Computed values

At the r2SCAN-D4//ωB97X-D3(BJ) level, the gas-phase dissociative ionization e⁻ + Te(SiMe3)F → TeF + SiMe3⁺ + 2 e⁻ (remark: not checked against measurements) shows a thermodynamic threshold energy at 0 K of 9.01 eV.

According to RPBE//rev-vdW-DF2, CH₃/Rh(211) (1.07 nm² of surface per periodic cell) has a mean energy of adsorption per adsorbed species at 10.3 nm⁻² (more negative = stronger binding, zero = unbound) of -1.13 eV.

At the DD-r2SCAN level, an As interstitial defect in sinoite (disilicon dinitride oxide) (in the energetically most favorable arrangement on its migration route) (remark: a rival form or path lies close; not checked against measurements) shows a minimum principal component of the elastic dipole tensor, charge state -1, Fermi level at the valence band maximum (positive for expansion) of 2.9 eV, a median eigenvalue of Pij for q = -1 and EF = Ev (positive = lattice expansion) of 5.9 eV and a highest principal component of the elastic dipole tensor, P_max (charge state -1, Fermi level at the valence band maximum, positive for expansion of the host) of 29.3 eV.

According to r2SCAN+rVV10, an unsupported (010) nanosheet comprising 6 cationic layers of antipolar Pbca-Hf₀.₅Zr₀.₅O₂ (-1.5% equibiaxial strain, adsorbate-free, plane-by-plane Hf/Zr alternation, hkl relative to a 10.0 × 5.2 × 5.1 Å cell) (remark: not checked against measurements) has a mean cation q_Bader (cation layer 1 from the higher-E_vac face) of 2.58 e, a mean cation q_Bader (cation layer 2 from the higher-E_vac face) of 2.66 e, a mean cation q_Bader (cation layer 3 from the higher-E_vac face) of 2.66 e, a mean cation q_Bader (cation layer 4 from the higher-E_vac face) of 2.66 e, a mean cation q_Bader (cation layer 5 from the higher-E_vac face) of 2.66 e and a mean cation q_Bader (cation layer 6 from the higher-E_vac face) of 2.58 e.

At the RPBE//rev-vdW-DF2 level, the reaction SiI4* → SiI3* + I* on Si-terminated NbSi2(10-12) (remark: it probably has a faster way to split) shows an ETS relative to the gas-phase reactant of 0.52 eV.

At the r²SCAN level, a Ga atom (bonded to 4 O; 3.92 Å from the defect) at an O vacancy (charge 0; the missing O was bonded to 2 In and 1 Ga; nearest metals Ga at 1.1 Å, In at 2.0 Å, In at 3.0 Å, Zn at 3.2 Å and In at 3.6 Å) in amorphous InGaZnO₄ quenched at 270 K/ps (remark: such values missed their lab check; a learned potential made the glass; includes a lasting rearrangement of the glass; the sign means little, as η is near 1) shows a ⁷¹Ga C_Q of 17.6 MHz and an asymmetry parameter η of the electric field gradient tensor of 0.93.

At the HSE06 ΔSCF on r2SCAN+rVV10 geometries level, a surface O atom (bonded to Si; accepting an H bond from N, accepting an H bond from O; 0.4 Å below the adsorbate-free surface's top heavy atom) beside reacted HNEtMe (turned into C3H10N (with H from the slab, with no bond to the surface)) on amorphous SiO₂ with 4.1 OH groups/nm² (0.69 nm⁻² coverage) (remark: its lab check passed, but had no case like this; one small patch, and a learned potential made the glass; the surface is metastable, as it has a lower form; other products may be lower) shows an O 1s core ionization energy (relative to the vacuum level of the surface with no adsorbate, calibrated using one experimental peak) of 535.88 eV and an O 1s relative binding energy (substrate line set to zero) of -2.29 eV.

At the CCSD(T)//ωB97X-D3(BJ) level, the gas-phase DEA pathway of GeH₃(NH₂) with GeH₃⁻ as the ionic fragment and NH₂ as the neutral fragment (remark: not checked against measurements) shows a thermodynamic threshold energy at 0 K of 1.95 eV.

At the binary-encounter-Bethe (BEB) theory on Hartree-Fock orbitals with an ωB97M-V threshold level, gaseous Ti(OiPr)3 (name: triisopropoxotitanium) (remark: not checked against measurements; Hartree-Fock's electronic state may differ from DFT's) shows a ⟨σ_ion v⟩ for Maxwellian electrons at kT_e = 2 eV of 5.5e-16 m³/s, a ⟨σ_ion v⟩ for Maxwellian electrons at kT_e = 3 eV of 4.5e-15 m³/s, a ⟨σ_ion v⟩ for Maxwellian electrons at kT_e = 5 eV of 3.2e-14 m³/s and a ⟨σ_ion v⟩ for Maxwellian electrons at kT_e = 10 eV of 1.9e-13 m³/s.

At the LAK on r2SCAN geometries level, an O atom (bonded to 4 Zn; 2.88 Å from the defect) at an O vacancy holding two H (charge 0; as two H on metals; the missing O was bonded to 1 In, 1 Ga and 2 Zn; nearest metals Ga at 1.8 Å, Zn at 1.8 Å, Zn at 2.5 Å, In at 2.9 Å and Zn at 3.5 Å) in amorphous mixed oxide of indium, gallium and zinc in the atomic proportions 1:3:6 (remark: such values missed their lab check; a learned potential made the glass; includes a lasting rearrangement of the glass) shows a ¹⁷O quadrupole coupling constant (C_Q) of 1.54 MHz.

According to r2SCAN-D4//PBE0-D3(BJ), the gas-phase reaction AlCl2(OiPr) → AlHCl2 + Me2CO (remark: not checked against measurements; the saddle lies below the separated products) has an enthalpy of activation at 298 K (one step) of 103.4 kJ/mol.

At the PBE0-D3(BJ)/SMD//B3LYP-D4 level, cleavage by OH⁻ in water of the Si–N bond of a corner SiH-NH unit in the silicon nitride cage cluster Si₄(NH)₆ with its remaining corners capped by H (microsolvated by 3 extra waters, 1 mol/L etchant, associative route) (remark: this method missed its lab check) shows a Gibbs free energy of the reactant complex relative to the separated reactants at 25 °C of 21.3 kJ/mol, a ΔG of TS1 for Si-O bond formation at 25 °C with respect to the separate reactants of 46.8 kJ/mol, a ΔG of the adduct intermediate with respect to the separate reactants at 25 °C of 17.6 kJ/mol, a G_rel of transition state 2 (H transfer and Si–N bond rupture, 25 °C, zero at the isolated reactants) of 25.6 kJ/mol and a relative free energy of the product complex (PC) at 25 °C, with the sum of the isolated reactants set to zero of -94.1 kJ/mol.

According to PBEsol ΔSCF on HSE06 geometries, an O atom (bonded to 2 Hf at 1.92 to 1.93 Å with an angle of 139°; 2.3 Å from the defect's centre; 0.3 Å into the monoclinic HfO2 from the interface) at interstitial H (charge -1; 1.2 Å into the monoclinic HfO2 from the interface) in a stack of m-HfO₂(001)/a-SiO₂ heterostructure (remark: atoms' shifts narrowly missed their lab check; one small model of the interface) has an O 1s core-level shift (CLS) referenced to the same atom in the defect-free cell of -0.41 eV, an initial-state contribution to the O 1s core-level shift relative to the same atom without the defect of -0.38 eV and a core-hole screening contribution to the O 1s shift with respect to the same atom in the absence of the defect of -0.03 eV.

At the ωB97M(2) with measured sublimation enthalpies and rev-vdW-DF2's formation energy of the solid level, the net ALD reaction TiF₄(g) + 12 SiH₂Cl₂(g) → TiSi₂(s) + 8 H₂(g) + 2 SiF₂(g) + 8 SiHCl₃(g) (remark: the same calculation in ωB97M-V missed its lab check) shows an enthalpy of reaction at 298 K of 0.52 eV.

According to ωB97X-D3(BJ), gaseous WOBr3⁻ (triplet, anion of: tribromooxotungsten) has a W–O separation of 1.697 Å, a W–Br interatomic distance (central atom to ligand) of 2.495 Å, a smallest ∠(Br–W–Br) of 104 °, a ∠(Br–W–Br)_max of 105 ° and an angle subtended at W by Br and O of 114 °.

At the ωB97M-V//r2SCAN+rVV10 level, the reaction APTES → C9H22NO3Si* + H* (by N-H scission; APTES = (3-aminopropyl)triethoxysilane) on amorphous HfO₂ with 6.7 OH/nm² (cell footprint 1.19 nm²) (remark: r2SCAN+rVV10 missed its lab check on barriers; a higher saddle may lie on the way; an unconfirmed saddle; one patch of a glass that a learned potential made) shows an energy barrier with respect to the adsorbed state of 1.27 eV and a saddle-point energy relative to the isolated reactants of -0.91 eV.

According to RPBE-D3//r2SCAN+rVV10, C2H5SH* on clean AlN(101̄0) (adsorbed without dissociation, 1.08/nm²) (remark: not checked against measurements; at best metastable, as a reacted form is lower in r2SCAN+rVV10) has an electronic adsorption energy ΔE_ads, exothermic negative of -1.36 eV.

According to rev-vdW-DF2, AlH3(N(CH3)3) adsorbed on Al/Sc-terminated Al3Sc(111) precovered with 16.4 Al per nm² (1.16 nm² of surface per periodic cell) (remark: this method missed its lab check on clean surfaces; the surface itself rearranges) has an adsorbate binding energy (negative = attractive) of -1.26 eV.

At the HSE06-D3(BJ)//r2SCAN+rVV10 level, the reaction O-H* + SiMe3(NMe2) → O-SiMe3* + HNMe2 (SiMe3(NMe2) = (dimethylamino)trimethylsilane) on amorphous MoO3 with 4.1 OH per nm² (a model of molybdenum's native oxide) (1.46 nm² cell) (remark: r2SCAN+rVV10 missed its lab check on barriers; from a constrained structure, not a true saddle; one patch of a glass that a learned potential made) shows a saddle-point energy relative to the isolated reactants of -0.38 eV.

At the RPBE level, Al substituting for Ru at the Σ5 (210)[001] symmetric tilt grain boundary in CsCl-type RuAl (one antisite atom per 1.19 nm²) (remark: not checked against measurements) shows a ΔW_sep per antisite atom (Rice-Wang, negative for embrittlement), antisite atom in its lowest-energy site on either fracture surface of -0.63 eV.

According to r2SCAN+rVV10, the reaction Ru(tmm)(CO)3 → C7H5O3Ru* + H* (by C-H scission; Ru(tmm)(CO)3 = tricarbonyl(trimethylenemethane)ruthenium) at a full inhibitor layer of acetic acid (bound by AcOH → C2H3O* + O* + ½ H2; 3.9 per nm²), less one molecule per cell, on pristine Mo(110) (cell footprint 1.54 nm²) has a net Bader charge of the reacting Mo atom at the TS of 0.56 e, a net Bader charge of the reacting C atom at the TS of -0.50 e and a net Bader charge of the reacting H atom at the TS of -0.12 e.

At the DD-PBE0 on r2SCAN geometries level, an Ru atom inserted into amorphous Zr₂Al₂O₇ (in charge state +3, EF = (E_VBM + E_CBM)/2, averaged over the most favourable site per cell) (remark: not checked against measurements; a learned potential made the glass) shows a solution energy referenced to the isolated Ru atom of -3.40 eV.

At the transition-state theory with Eckart tunneling on ωB97M-V//ωB97X-D3(BJ) level, the gas-phase reaction Hf(CH3O)(MeCp)2(CH3) + Si(NH2)4 → Hf(CH3O)(MeCp)2(NH2) + Si(CH3)(NH2)3 (second reactant: a molecular model of an amino group; surface modeled: silicon nitride) (remark: not checked against measurements; another of the model's groups binds in the highest saddle, which may lie too low; part of the path wasn't followed, so the barrier may be higher) shows a log10(k∞/cm³ molecule⁻¹ s⁻¹) at 100 °C of -31.2, a log10(k∞/cm³ molecule⁻¹ s⁻¹) at 200 °C of -28.2, a log10(k∞/cm³ molecule⁻¹ s⁻¹) at 300 °C of -26.2 and a log10(k∞/cm³ molecule⁻¹ s⁻¹) at 400 °C of -24.8.

At the PBEsol level, hcp Ru (303̄5)[12̄10] symmetric tilt grain boundary (remark: the same calculation in r2SCAN missed its lab check) shows a grain boundary formation energy of 1.834 J m⁻².

At the r²SCAN level, a freestanding 0.66 nm (100) film of CoSi (cobalt monosilicide) [P2₁3, cubic] (thickness 12 atomic layers, each face terminated by Co and Si and cut 0.87 Å above the subsurface Co/Si layer, ordered H adatoms on the top face only, areal density 5.2 nm⁻²) (remark: magnetic here, unlike the bulk, perhaps spuriously) shows a DOS at EF per conductor atom of 0.244 states/(eV atom).

According to transition-state theory on CCSD(T)//ωB97M-V, the gas-phase reaction MoO2(acac)2 + NH3 → MoO2(NH2)(acac) + Hacac (acac: acetylacetonato) (remark: not checked against measurements; the saddle lies below the separated products; the barrier from the reactants' complex may be much higher) has a lg(k′/s⁻¹) at 200 °C and 100 Pa coreactant partial pressure, pseudo-first-order of -1.5, a lg(k′/s⁻¹) at 300 °C and 100 Pa coreactant partial pressure, pseudo-first-order of -0.9 and a lg(k′/s⁻¹) at 400 °C and 100 Pa coreactant partial pressure, pseudo-first-order of -0.5.

At the ωB97M-V//ωB97X-D3(BJ) level, gaseous Hf(EtCp)(NMe2) (name: (dimethylamido)(ethylcyclopentadienyl)hafnium) (remark: spin-contaminated) shows an energy of the rearranged cation relative to the cation at the neutral geometry of -0.80 eV and an energy change of the anion on relaxation from the neutral geometry of -0.06 eV.

According to HSE06, a defect pair of N replacing O and a vacancy on the O sublattice in tetragonal germanium dioxide (charge-state-specific ground-state geometry) (remark: the supercell may bias an open shell's anisotropy; not checked against measurements) has a ΔE^f (q = +2, EF = Ev, hydrostatic, ΔV/V0 = -1.5%) of 105 meV, a ΔE^f (q = +2, EF = Ev, hydrostatic, ΔV/V0 = +1.5%) of -116 meV, a change in defect formation energy at -2% biaxial strain in the (001) plane for charge state +2, with the Fermi level at the VBM of 72 meV, a change in defect formation energy at +2% biaxial strain in the (001) plane for charge state +2, with the Fermi level at the VBM of -178 meV, a ΔE_form (-1% strain, uniaxial stress ∥ [100], q = +2, EF at VBM, most stable orientation) of 0 meV and a ΔE_form (+1% strain, uniaxial stress ∥ [100], q = +2, EF at VBM, most stable orientation) of -33 meV.

According to r²SCAN, Cr replacing Ti in anatase (titanium dioxide) (charge-state-specific ground-state geometry) (remark: the supercell may bias an open shell's anisotropy; not checked against measurements) has a lowest eigenvalue of the elastic dipole tensor in charge state 0 (positive for lattice expansion) of -5.0 eV, an intermediate principal elastic dipole component, charge 0 (sign convention: positive = expansive) of -2.9 eV and a maximum eigenvalue of the elastic dipole tensor Pij for q = 0 (positive = expansive) of 0.7 eV.

According to TASK on r2SCAN geometries, β-Ga2O3 (C2/m) with Zr on 1.67% of the Ga sites (6.3×10²⁰ cm⁻³) (periodic array of neutral dopants, site beside 6 O, at the undoped r2SCAN lattice, no spin-orbit coupling) (remark: the same calculation in HSE06 missed its lab check) has a calculated band-gap change ΔEg for jellium electron doping of the pure host to the same carrier concentration of -0.024 eV, an optical band gap widening (undoped host, same electron concentration, jellium background) of 0.761 eV, a conductivity effective mass of the undoped host with an equal electron concentration in jellium of 0.405 m_e and a Drude plasma frequency of the pristine host with the same electron concentration and a uniform compensating background of 1.47 eV.

According to r2SCAN+rVV10 with HSE06 band edges, a Cr interstitial defect in ordered GeSe₀.₇₅S₀.₂₅ [P1̄, triclinic] (atomically ordered alloy, each species in equilibrium with its pure elemental phase) (remark: a lower state may be missing; not checked against measurements) has a defect formation enthalpy with the Fermi energy at midgap of 1.00 eV and a most stable charge state with the Fermi level at midgap of 1 e.

At the HSE06 ΔSCF level, a Si atom (bonded to 2 O at 1.63 to 1.64 Å and 1 C at 1.91 Å; 1.8 Å from the defect's centre; 1.2 Å into the amorphous SiO2 from the interface at the C face (000-1) of 4H-SiC) at an O vacancy (charge -1; spin moment 1 μB; 1.7 Å into the amorphous SiO2 from the interface at the C face (000-1) of 4H-SiC) in a stack of SiO₂ on the {0001} faces of 4H-SiC (remark: atoms' shifts narrowly missed their lab check; one small model of the interface; the mean of any spin-split line; includes a move of the unpaired electrons, which photoemission may not show; the frozen core made Si's shifts 12% too large in test molecules; includes this model's interface dipole) shows a Si 2p binding energy minus its average over interior sites of the 4H-SiC without the defect of -0.53 eV.